crystal	symmetry	theory	G [GPa]	Young's modulus (Y) [GPa]
Zr6GaN4	Cmcm	DFT (r2SCAN)	105	267
AlCu2Pt6	P42/mnm	DFT (r2SCAN)	78	211
Mn2BaO4	Pbcm	DFT (r2SCAN)	52	127
Bi2Li4O5	P-1	DFT (r2SCAN)	34	85